amorphous SiO2 with 4.1 OH per nm², reaction O-[C4H12NSi]* + Hf(NMe2)4 → O-Hf(NMe2)3* + [C4H12NSi]NMe2 (Hf(NMe2)4 = tetrakis(dimethylamido)hafnium) at a full inhibitor layer of bis(dimethylamino)dimethylsilane (bound by SiMe2(NMe2)2 + H* → SiC4H12N* + C2H7N; 2.1 per nm²), 1.45 nm² cell / rev-vdW-DF2//r2SCAN+rVV10 (remark: not checked against measurements; one patch of a glass that a learned potential made; the slab has a lower form) / ΔE$_{TS}$ (vs. separated reactants) 1.51 eV / surface reaction barrier starting from the adsorbed state 2.14 eV / reaction energy with the products still adsorbed, referenced to the separated reactants 0.31 eV / ΔE, separated reactants → separated products -0.27 eV
amorphous InGaZnO4 with 6.9 OH per nm², Si atom (bonded to 4 Cl, and to 2 O of the surface) of intact adsorbed SiCl4, coverage 0.86 per nm² / r2SCAN+rVV10 (remark: one small patch, and a learned potential made the glass; the surface is metastable, as it has a lower form; at best metastable, as a reacted form is lower) / min. Si-Cl bond distance 2.14 Å / length of the longest silicon–chlorine bond 2.33 Å / shortest Si–O_surf bond distance 1.77 Å / longest Si–O bond length to the surface 1.83 Å / vertical offset Δz from the highest non-H atom of the pre-adsorption surface -0.2 Å